Calculated properties

- an isolated pair of neutral O and La atoms, lowest electronic state found, head-on collision, by centre-of-mass energy: scalar-relativistic CCSD(T) (remark: not checked against measurements) turning-point distance for a collision energy of 1 eV 1.353 angstrom, turning-point distance for a collision energy of 3 eV 1.321 angstrom, turning-point distance for a collision energy of 10 eV 1.237 angstrom, turning-point distance for a collision energy of 30 eV 1.105 angstrom, turning-point distance for a collision energy of 100 eV 0.913 angstrom, turning-point distance for a collision energy of 300 eV 0.701 angstrom
- isolated Ru⁰–In⁰ atom pair, energies in the center-of-mass system, collision at zero impact parameter, lowest state found: scalar-relativistic LDA (remark: not checked against measurements) turning-point distance for a collision energy of 1000 eV 0.701 angstrom, turning-point distance for a collision energy of 3000 eV 0.504 angstrom
- isolated Rb⁰–Hg⁰ atom pair, energies in the center-of-mass system, collision at zero impact parameter, lowest state found: scalar-relativistic Hartree-Fock (remark: not checked against measurements) turning-point distance for a collision energy of 1000 eV 0.720 angstrom, turning-point distance for a collision energy of 3000 eV 0.523 angstrom
- isolated H⁰–Fe⁰ atom pair, energies in the center-of-mass system, collision at zero impact parameter, lowest state found: scalar-relativistic LDA (remark: not checked against measurements) turning-point distance for a collision energy of 1000 eV 0.1524 angstrom, turning-point distance for a collision energy of 3000 eV 0.0750 angstrom
- isolated O⁰–Ni⁰ atom pair, energies in the center-of-mass system, collision at zero impact parameter, lowest state found: scalar-relativistic PBE0 (remark: not checked against measurements) turning-point distance for a collision energy of 1 eV 1.252 angstrom, turning-point distance for a collision energy of 3 eV 1.207 angstrom, turning-point distance for a collision energy of 10 eV 1.101 angstrom, turning-point distance for a collision energy of 30 eV 0.948 angstrom, turning-point distance for a collision energy of 100 eV 0.735 angstrom, turning-point distance for a collision energy of 300 eV 0.552 angstrom
- isolated Co⁰–Au⁰ atom pair, energies in the center-of-mass system, collision at zero impact parameter, lowest state found: scalar-relativistic CCSD(T) (remark: not checked against measurements) turning-point distance for a collision energy of 30 eV 1.375 angstrom, turning-point distance for a collision energy of 100 eV 1.106 angstrom
- isolated Mn⁰–W⁰ atom pair, energies in the center-of-mass system, collision at zero impact parameter, lowest state found: scalar-relativistic r²SCAN (remark: not checked against measurements) turning-point distance for a collision energy of 300 eV 0.838 angstrom, turning-point distance for a collision energy of 1000 eV 0.634 angstrom, turning-point distance for a collision energy of 3000 eV 0.4586 angstrom
- isolated Fe⁰–Sr⁰ atom pair, energies in the center-of-mass system, collision at zero impact parameter, lowest state found: scalar-relativistic Hartree-Fock (remark: not checked against measurements) turning-point distance for a collision energy of 3 eV 2.283 angstrom, turning-point distance for a collision energy of 10 eV 1.705 angstrom, turning-point distance for a collision energy of 30 eV 1.334 angstrom, turning-point distance for a collision energy of 100 eV 1.028 angstrom, turning-point distance for a collision energy of 300 eV 0.806 angstrom, turning-point distance for a collision energy of 1000 eV 0.584 angstrom
- isolated Al⁰–Ba⁰ atom pair, energies in the center-of-mass system, collision at zero impact parameter, lowest state found: scalar-relativistic PBE0 (remark: not checked against measurements) turning-point distance for a collision energy of 1000 eV 0.553 angstrom, turning-point distance for a collision energy of 3000 eV 0.3713 angstrom
- isolated Kr⁰–Sb⁰ atom pair, energies in the center-of-mass system, collision at zero impact parameter, lowest state found: scalar-relativistic r²SCAN (remark: not checked against measurements) turning-point distance for a collision energy of 1 eV 2.755 angstrom, turning-point distance for a collision energy of 3 eV 2.267 angstrom, turning-point distance for a collision energy of 10 eV 1.861 angstrom, turning-point distance for a collision energy of 30 eV 1.547 angstrom, turning-point distance for a collision energy of 100 eV 1.212 angstrom, turning-point distance for a collision energy of 300 eV 0.936 angstrom
- an isolated pair of neutral B and Hg atoms, lowest electronic state found, head-on collision, by centre-of-mass energy: scalar-relativistic PBE0 (remark: not checked against measurements) turning-point distance for a collision energy of 1000 eV 0.4311 angstrom, turning-point distance for a collision energy of 3000 eV 0.2816 angstrom
- isolated Kr⁰–Au⁰ atom pair, energies in the center-of-mass system, collision at zero impact parameter, lowest state found: scalar-relativistic ωB97M-V (remark: not checked against measurements) turning-point distance for a collision energy of 1 eV 2.291 angstrom, turning-point distance for a collision energy of 3 eV 2.025 angstrom, turning-point distance for a collision energy of 10 eV 1.740 angstrom, turning-point distance for a collision energy of 30 eV 1.480 angstrom, turning-point distance for a collision energy of 100 eV 1.195 angstrom, turning-point distance for a collision energy of 300 eV 0.953 angstrom